{"formula": "beta-Ga2O3", "case": "V(Ga), charge 0, spin 1/2, on the Ga site with 4 O at a mean 1.84 Å, about C1 symmetry, nucleus: Ga with 5 O at 1.88 to 2.10 Å, 3.79 Å from the atom with the most spin", "xc": "PBEsol on HSE06 geometries", "remark": "this charge is never the stable one; the isotropic part lacks core polarization", "gallium-69 contact hyperfine constant [MHz]": -5.21, "Ga-69 dipolar hyperfine constant A_dip (A∥ = A_iso + 2A_dip) [MHz]": 0.83}
{"formula": "wurtzite GaN", "case": "N(Ga), charge +3, spin 1/2, about Cs symmetry, nucleus: Ga with 4 N at 1.94 to 1.96 Å, 4.73 Å from the atom with the most spin, mean of 2 alike", "xc": "PBEsol on HSE06 geometries", "remark": "the isotropic part lacks core polarization", "gallium-69 contact hyperfine constant [MHz]": -1.10, "Ga-69 dipolar hyperfine constant A_dip (A∥ = A_iso + 2A_dip) [MHz]": 2.99}